Calculated properties

Al at the coincidence interface of Rh(111) with O-terminated α-quartz SiO2(0001), one solute atom per 0.81 nm², matched at 13:4 surface cells, rotated by 13.9°, SiO2 strained by -1.5% and -1.5% | DFT (PBEsol) (remark: not checked against measurements; an idealized interface, with no sites tried inside the SiO2; a lower, rearranged form isn't counted) | segregation energy at the most stable site, relative to a substitutional site in bulk Rh (negative = favorable segregation) -1.52 eV
W(110) covered by one pseudomorphic Ag monolayer | DFT (PBEsol) (remark: the clean slab's structure differs between functionals; the added element's arrangement is assumed) | work function Φ 4.60 eV
gaseous AlHF, name: fluorohydridoaluminium | binary-encounter-Bethe (BEB) theory on Hartree-Fock orbitals with an ωB97M-V threshold (remark: not checked against measurements) | 70 eV total electron ionisation (EI) cross-section 4.36 Å² | 100 eV total electron ionisation (EI) cross-section 4.20 Å² | 200 eV total electron ionisation (EI) cross-section 3.34 Å² | 500 eV total electron ionisation (EI) cross-section 1.99 Å² | 1000 eV total electron ionisation (EI) cross-section 1.22 Å²
amorphous indium gallium zinc oxide (In:Ga:Zn = 1:2:1 in atomic ratio) with interstitial chlorine, EF = E_CBM, with respect to ½Cl2, site geometry at charge -1: chloride ion, d(Cl–Zn) = 2.28 Å, d(Cl–In) = 2.94 Å | r2SCAN meta-GGA (remark: a learned potential made the glass; not checked against measurements; one site in one model; includes a lasting rearrangement of the glass) | formation energy in charge state -1 -1.01 eV